First-principles data

## TaMoC2 (space group Imm2, orthorhombic)
DFT-PBEsol results
volume: 10.7 Å³/atom

## LiNO2 (space group Imm2, orthorhombic)
DFT-PBEsol results
lattice constant a: 3.176 Å
lattice constant b: 5.074 Å
lattice constant c: 4.999 Å
density: 2.183 g/cm³
mean distance to the nearest neighbour: 1.502 Å
mean distance from Li to its 7 nearest neighbours: 2.247 Å

## AgInTe2 (space group R3m, rhombohedral), v_Te^0 (next to 1 Ag and 3 In), 28-atom simulation cell
DFT-PBEsol results
density of states within about 0.4 eV of the Fermi level: 0.399 states/eV per atom

## ZnP2O6 (001) surface (space group C2/c, monoclinic), t_film = 9.5 Å
PW91 results
ionization energy: 7.13 eV

## Cs4Sn3PbI12 (space group Im-3m, cubic)
DFT-PBEsol results
remark: doubtful: the cell and its end members may not have kept one structure
energy of mixing from CsSnI3 and CsPbI3 in the Pm-3m structure: 0.631 meV/atom

## SnSi5Ge3C3 (space group Pm)
DFT-PBEsol results
bulk modulus: 103 GPa

## NaInF4 (space group R-3m, rhombohedral)
DFT-PBE results
shear modulus (Hill average): 23.43 GPa
Young's modulus (Hill average): 62.25 GPa
elastic constant C11: 105.1 GPa
elastic constant C12: 63.16 GPa
elastic constant C13: 35.90 GPa

## AgIn, (100) film, about 7 Å thick (on the ordered crystal's own axes), with Bi for the outermost In
WC results
theoretical band gap: 0.00 eV

## Cd10SeSTe8 (space group Pm, monoclinic)
DFT-r2SCAN results
volume: 33.5 Å³/atom

## Ge2SiC3 (010) surface (space group Cm, monoclinic), t_film = 9.6 Å
DFT-HSE06 results
theoretical smallest direct gap: 0.712 eV

## ordered Sc0.8Al0.2N (100) surface (space group C2/m, monoclinic), t_film = 18.2 Å
DFT-PBE results
mean distance to the nearest neighbour: 2.117 Å
distance between the film's outermost nuclei: 16.82 Å
shortest distance between two atoms: 1.885 Å

## Ba2SO (space group P4/mmm, tetragonal)
DFT-PBEsol results
remark: doubtful: the cell and its end members may not have kept one structure
energy of mixing from BaO and BaS in the Fm-3m structure: 215.6 meV/atom

## hexagonal Gd2O3 (space group P-3m1, trigonal)
DFT-PBE results
largest spin moment on one atom: 6.772 μB

## NbW6 (110) surface (space group C2/m, monoclinic), t_film = 13.2 Å
DFT-PBEsol results
density of states within about 0.2 eV of the Fermi level: 0.622 states/eV per atom

## Hf2ZrSe6 (space group C2/m, monoclinic), v_Hf^0, relative to the pure elements, supercell of 27 atoms
r²SCAN+D3(BJ) results
remark: doubtful: the cell, or its vacuum, may be too small for this result
defect formation energy: 7.57 eV

## HfSnS4 (space group P-3m1), P substituting for S (next to 3 Hf), 1 in 16
PBE+D3(BJ) results
remark: doubtful
net spin moment of the cell: 0.221 μB
largest spin moment on one atom: 0.032 μB

## Li3Sb (space group Pm-3m), neutral Li vacancy (site 1 of 2), 32-atom cell
DFT-PBEsol results
density of states within about 0.4 eV of the Fermi level: 0.425 states/eV per atom

## Mg5S3Se2 (space group R3m), (11-20) surface, 6.2 Å film
DFT-PBE results
surface energy: 0.51 J/m2

## AlH3 (space group Pnnm, orthorhombic), v_H^0 (site 2 of 4), 48-atom simulation cell
TPSS results
net spin moment of the cell: 1 μB
largest spin moment on one atom: 0.072 μB

## Ru2CoNi (space group Pmmm, orthorhombic)
SevenNet-l3i5 (machine-learned potential) results
shear modulus (Hill average): 89.69 GPa
Young's modulus (Hill average): 240.0 GPa
Poisson's ratio (Hill average): 0.338
longitudinal speed of sound in a polycrystal: 5.821 km/s
transverse speed of sound in a polycrystal: 2.881 km/s
elastic Debye temperature: 417.3 K

## Li2HfWO6 (space group R3, rhombohedral), v_Li^0 (3-fold site), relative to the pure elements, supercell of 40 atoms
DFT-PBE results
defect formation energy: 4.81 eV

## D022 TiAl3 (space group I4/mmm)
AM05 results
density of states within about 0.4 eV of the Fermi level: 0.436 states/eV per atom

## Ta2NbP3 (10-10) surface (space group P-62m, hexagonal), t_film = 4.9 Å
DFT-PBEsol results
theoretical band gap: 0.00 eV

## Cd2ZnSTe2 (11-20) surface (space group P3m1, trigonal), t_film = 8.6 Å
DFT-PBE results
ionization energy: 5.33 eV